Simulation summary

r2SCAN meta-GGA run on Ga3AlP4 (gallium aluminum phosphide) (P-43m), K on the Ga site, ordered phase of the alloy (remark: this charge state isn't settled) finished: shortest K–P bond length, q = +1 = 2.82 angstrom, off-centre displacement of the K atom at charge +1 = 0.64 angstrom